First-principles data

SrCaPt4 in F-43m
functional: r²SCAN
average volume per atom: 19.3 Å^3/atom

trigonal Bi3TeBr7 in P3m1
functional: r²SCAN+rVV10
average volume of bismuth atoms by Bader partitioning: 23.2 Å³
average volume of tellurium atoms by Bader partitioning: 42.1 Å³
average volume of bromine atoms by Bader partitioning: 39.0 Å³

C22H32S4 in P-1
functional: r²SCAN+rVV10
conduction-band effective mass 13° off the ac-plane normal: 2.3 m₀
electron m* at 12° relative to the a axis: 5.3 m₀

tetragonal YCoIrGe2 in I-4m2
functional: r²SCAN
formation energy from the elements: -0.68 eV atom⁻¹